Computed values

crystal & case & theory & remark & core-level O 1s binding energy (from the vacuum level of the adsorbate-free surface, calibrated to one measured line) [eV] & core-level O 1s binding-energy shift (relative to the substrate's own line) [eV] & initial-state part of the O 1s shift (relative to the substrate's own line) [eV] & final-state (screening) part of the O 1s shift (relative to the substrate's own line) [eV] \\
\hline
hydroxylated m-HfO$_{2}$($\bar{1}$11) slab with 2.3 singly coordinated and 2.3 bridge-bonded OH groups per nm² of surface & surface O atom (bonded to 3 Hf, and to Ni of the adsorbate; 1.2 Å below the adsorbate-free surface's top heavy atom) beside the adsorbed product of the step Ni(CO)4 → Ni(CO)3* + CO, θ = 0.76 nm⁻² & r²SCAN ΔSCF on r²SCAN+rVV10 geometries & its lab check passed, but had no case like this; the product may have lower forms & 535.57 & 0.37 & 0.42 & -0.05 \\